[r²SCAN+rVV10] amorphous hafnium tantalum oxide (Hf0.56Ta0.44O2.22) (remark: a learned potential made the glass; this method failed its lab check; its conductivities tend to be low): Allen–Feldman κ at 100 K = 0.359 W/mK, Allen–Feldman κ at 150 K = 0.487 W/mK, Allen–Feldman κ at 200 K = 0.586 W/mK, Allen–Feldman κ at 250 K = 0.661 W/mK, Allen–Feldman κ at 400 K = 0.789 W/mK, Allen–Feldman κ at 500 K = 0.832 W/mK
[r²SCAN+rVV10] a-ITZO (Zn:In:Sn = 58:23:19) (remark: a learned potential made the glass; this method failed its lab check; its conductivities tend to be low): Allen–Feldman κ at 100 K = 0.461 W/mK, Allen–Feldman κ at 150 K = 0.598 W/mK, Allen–Feldman κ at 200 K = 0.691 W/mK, Allen–Feldman κ at 250 K = 0.754 W/mK, Allen–Feldman κ at 400 K = 0.849 W/mK, Allen–Feldman κ at 500 K = 0.876 W/mK
[r²SCAN+rVV10] amorphous Ge23In5Te72 (remark: a learned potential made the glass; this method failed its lab check; its conductivities tend to be low): Allen–Feldman κ at 100 K = 0.120 W/mK, Allen–Feldman κ at 150 K = 0.124 W/mK, Allen–Feldman κ at 200 K = 0.126 W/mK, Allen–Feldman κ at 250 K = 0.127 W/mK, Allen–Feldman κ at 400 K = 0.128 W/mK, Allen–Feldman κ at 500 K = 0.128 W/mK
[r²SCAN+rVV10] a-SiMgLaON (21.5 at.% Si, 15.9 at.% Mg, 3.3 at.% La, 50.5 at.% O and 8.9 at.% N) (remark: a learned potential made the glass; this method failed its lab check; its conductivities tend to be low): Allen–Feldman κ at 100 K = 0.452 W/mK, Allen–Feldman κ at 150 K = 0.659 W/mK, Allen–Feldman κ at 200 K = 0.805 W/mK, Allen–Feldman κ at 250 K = 0.908 W/mK, Allen–Feldman κ at 400 K = 1.08 W/mK, Allen–Feldman κ at 500 K = 1.14 W/mK
[r²SCAN+rVV10] a-Hf-Nb-O (cation ratio Hf:Nb = 92:8) (remark: a learned potential made the glass; this method failed its lab check; its conductivities tend to be low): Allen–Feldman κ at 100 K = 0.419 W/mK, Allen–Feldman κ at 150 K = 0.584 W/mK, Allen–Feldman κ at 200 K = 0.711 W/mK, Allen–Feldman κ at 250 K = 0.805 W/mK, Allen–Feldman κ at 400 K = 0.959 W/mK, Allen–Feldman κ at 500 K = 1.01 W/mK
[r²SCAN+rVV10] a-Ta-Al-O (cation ratio Ta:Al = 85:15) (remark: a learned potential made the glass; this method failed its lab check; its conductivities tend to be low): Allen–Feldman κ at 100 K = 0.353 W/mK, Allen–Feldman κ at 150 K = 0.472 W/mK, Allen–Feldman κ at 200 K = 0.558 W/mK, Allen–Feldman κ at 250 K = 0.622 W/mK, Allen–Feldman κ at 400 K = 0.736 W/mK, Allen–Feldman κ at 500 K = 0.775 W/mK
[r²SCAN+rVV10] a-Se-Sb-Ge-S (28 at.% Sb, 10 at.% Ge and 10 at.% S, balance Se) (remark: a learned potential made the glass; this method failed its lab check; its conductivities tend to be low): Allen–Feldman κ at 100 K = 0.137 W/mK, Allen–Feldman κ at 150 K = 0.147 W/mK, Allen–Feldman κ at 200 K = 0.151 W/mK, Allen–Feldman κ at 250 K = 0.153 W/mK, Allen–Feldman κ at 400 K = 0.155 W/mK, Allen–Feldman κ at 500 K = 0.156 W/mK
[r²SCAN+rVV10] amorphous Ta61Al19Nb12Si8 oxide (remark: a learned potential made the glass; this method failed its lab check; its conductivities tend to be low): Allen–Feldman κ at 600 K = 0.796 W/mK
[r²SCAN+rVV10] amorphous In3SbTe2 (remark: a learned potential made the glass; this method failed its lab check; its conductivities tend to be low): Allen–Feldman κ at 100 K = 0.172 W/mK, Allen–Feldman κ at 150 K = 0.179 W/mK, Allen–Feldman κ at 200 K = 0.182 W/mK, Allen–Feldman κ at 250 K = 0.183 W/mK, Allen–Feldman κ at 400 K = 0.184 W/mK, Allen–Feldman κ at 500 K = 0.184 W/mK
[r²SCAN+rVV10] amorphous Zr31Hf28Ta23Ti18 oxide (remark: a learned potential made the glass; this method failed its lab check; its conductivities tend to be low): Allen–Feldman κ at 100 K = 0.410 W/mK, Allen–Feldman κ at 150 K = 0.578 W/mK, Allen–Feldman κ at 200 K = 0.705 W/mK, Allen–Feldman κ at 250 K = 0.798 W/mK, Allen–Feldman κ at 400 K = 0.952 W/mK, Allen–Feldman κ at 500 K = 1.00 W/mK
[r²SCAN+rVV10] amorphous silicon yttrium strontium oxide (Si0.68Y0.24Sr0.08O1.8) (remark: a learned potential made the glass; this method failed its lab check; its conductivities tend to be low): Allen–Feldman κ at 600 K = 0.866 W/mK
[r²SCAN+rVV10] amorphous Sb15Se85 (remark: a learned potential made the glass; this method failed its lab check; its conductivities tend to be low): Allen–Feldman κ at 600 K = 0.136 W/mK
[r²SCAN+rVV10] a-Te-Ge-Se-Ag (26 at.% Ge, 24 at.% Se and 7 at.% Ag, balance Te) (remark: a learned potential made the glass; this method failed its lab check; its conductivities tend to be low): Allen–Feldman κ at 600 K = 0.147 W/mK
[r²SCAN+rVV10] a-ITO (Sn:In = 80:20) (remark: a learned potential made the glass; this method failed its lab check; its conductivities tend to be low): Allen–Feldman κ at 600 K = 0.903 W/mK
[r²SCAN+rVV10] a-Al-La-Y-O (cation ratio Al:La:Y = 66:22:12) (remark: a learned potential made the glass; this method failed its lab check; its conductivities tend to be low): Allen–Feldman κ at 600 K = 1.08 W/mK
[r²SCAN+rVV10] amorphous In70Mg30 oxide (remark: a learned potential made the glass; this method failed its lab check; its conductivities tend to be low): Allen–Feldman κ at 600 K = 0.939 W/mK
[r²SCAN+rVV10] amorphous Al64Si36 oxide (remark: a learned potential made the glass; this method failed its lab check; its conductivities tend to be low): Allen–Feldman κ at 100 K = 0.483 W/mK, Allen–Feldman κ at 150 K = 0.731 W/mK, Allen–Feldman κ at 200 K = 0.916 W/mK, Allen–Feldman κ at 250 K = 1.05 W/mK, Allen–Feldman κ at 400 K = 1.28 W/mK, Allen–Feldman κ at 500 K = 1.36 W/mK
[r²SCAN+rVV10] a-S-As-Ag (37 at.% As and 5 at.% Ag, balance S) (remark: a learned potential made the glass; this method failed its lab check; its conductivities tend to be low): Allen–Feldman κ at 600 K = 0.206 W/mK
[r²SCAN+rVV10] a-Ti-W-Zr-O (cation ratio Ti:W:Zr = 85:8:7) (remark: a learned potential made the glass; this method failed its lab check; its conductivities tend to be low): Allen–Feldman κ at 100 K = 0.487 W/mK, Allen–Feldman κ at 150 K = 0.716 W/mK, Allen–Feldman κ at 200 K = 0.883 W/mK, Allen–Feldman κ at 250 K = 1.00 W/mK, Allen–Feldman κ at 400 K = 1.20 W/mK, Allen–Feldman κ at 500 K = 1.27 W/mK
[r²SCAN+rVV10] a-Se-Ge-S (20 at.% Ge and 9 at.% S, balance Se) (remark: a learned potential made the glass; this method failed its lab check; its conductivities tend to be low): Allen–Feldman κ at 600 K = 0.134 W/mK
[r²SCAN+rVV10] amorphous indium hafnium zirconium oxide (In0.5Hf0.26Zr0.24O1.75) (remark: a learned potential made the glass; this method failed its lab check; its conductivities tend to be low): Allen–Feldman κ at 600 K = 0.990 W/mK
[r²SCAN+rVV10] amorphous Si42Se58 (remark: a learned potential made the glass; this method failed its lab check; its conductivities tend to be low): Allen–Feldman κ at 600 K = 0.181 W/mK
[r²SCAN+rVV10] amorphous Si88H12 at 2.281 g/cm³ (remark: a learned potential made the glass; this method failed its lab check; its conductivities tend to be low): Allen–Feldman κ at 600 K = 0.744 W/mK
[r²SCAN+rVV10] a-SiAlCaON (26.8 at.% Si, 12.4 at.% Al, 2.1 at.% Ca, 28.2 at.% O and 30.6 at.% N) (remark: a learned potential made the glass; this method failed its lab check; its conductivities tend to be low): Allen–Feldman κ at 100 K = 0.478 W/mK, Allen–Feldman κ at 150 K = 0.748 W/mK, Allen–Feldman κ at 200 K = 0.951 W/mK, Allen–Feldman κ at 250 K = 1.10 W/mK, Allen–Feldman κ at 400 K = 1.37 W/mK, Allen–Feldman κ at 500 K = 1.46 W/mK
[r²SCAN+rVV10] amorphous Si76Ga24 oxide (remark: a learned potential made the glass; this method failed its lab check; its conductivities tend to be low): Allen–Feldman κ at 100 K = 0.409 W/mK, Allen–Feldman κ at 150 K = 0.546 W/mK, Allen–Feldman κ at 200 K = 0.640 W/mK, Allen–Feldman κ at 250 K = 0.707 W/mK, Allen–Feldman κ at 400 K = 0.829 W/mK, Allen–Feldman κ at 500 K = 0.874 W/mK
[r²SCAN+rVV10] amorphous In70Zn20Sn10 oxide (remark: a learned potential made the glass; this method failed its lab check; its conductivities tend to be low): Allen–Feldman κ at 600 K = 0.879 W/mK
[r²SCAN+rVV10] a-Se-As-Te-S (17 at.% As, 13 at.% Te and 12 at.% S, balance Se) (remark: a learned potential made the glass; this method failed its lab check; its conductivities tend to be low): Allen–Feldman κ at 600 K = 0.134 W/mK
[r²SCAN+rVV10] a-SiCaON (23.8 at.% Si, 18.7 at.% Ca, 39.6 at.% O and 17.8 at.% N) (remark: a learned potential made the glass; this method failed its lab check; its conductivities tend to be low): Allen–Feldman κ at 600 K = 1.06 W/mK
[r²SCAN+rVV10] amorphous Ta52Bi35Ge13 oxide (remark: a learned potential made the glass; this method failed its lab check; its conductivities tend to be low): Allen–Feldman κ at 100 K = 0.309 W/mK, Allen–Feldman κ at 150 K = 0.412 W/mK, Allen–Feldman κ at 200 K = 0.487 W/mK, Allen–Feldman κ at 250 K = 0.542 W/mK, Allen–Feldman κ at 400 K = 0.635 W/mK, Allen–Feldman κ at 500 K = 0.665 W/mK
[r²SCAN+rVV10] a-Si-Zr-O (cation ratio Si:Zr = 61:39) (remark: a learned potential made the glass; this method failed its lab check; its conductivities tend to be low): Allen–Feldman κ at 100 K = 0.402 W/mK, Allen–Feldman κ at 150 K = 0.539 W/mK, Allen–Feldman κ at 200 K = 0.631 W/mK, Allen–Feldman κ at 250 K = 0.698 W/mK, Allen–Feldman κ at 400 K = 0.817 W/mK, Allen–Feldman κ at 500 K = 0.860 W/mK
[r²SCAN+rVV10] amorphous indium gallium magnesium zinc oxide (In0.49Ga0.32Mg0.12Zn0.07O1.405) (remark: a learned potential made the glass; this method failed its lab check; its conductivities tend to be low): Allen–Feldman κ at 100 K = 0.443 W/mK, Allen–Feldman κ at 150 K = 0.588 W/mK, Allen–Feldman κ at 200 K = 0.688 W/mK, Allen–Feldman κ at 250 K = 0.756 W/mK, Allen–Feldman κ at 400 K = 0.861 W/mK, Allen–Feldman κ at 500 K = 0.891 W/mK
[r²SCAN+rVV10] amorphous zirconium yttrium titanium oxide (Zr0.59Y0.21Ti0.2O1.895) (remark: a learned potential made the glass; this method failed its lab check; its conductivities tend to be low): Allen–Feldman κ at 100 K = 0.497 W/mK, Allen–Feldman κ at 150 K = 0.712 W/mK, Allen–Feldman κ at 200 K = 0.865 W/mK, Allen–Feldman κ at 250 K = 0.971 W/mK, Allen–Feldman κ at 400 K = 1.14 W/mK, Allen–Feldman κ at 500 K = 1.19 W/mK